formula; space group; system; functional; remark; electron band mass [m₀]
BeO; P42/mnm; -; LDA; -; 0.61
ScBiS3; R3c, #161; +2% biaxial strain in the (0001) plane, other dimensions held; PBEsol; doubtful; 0.79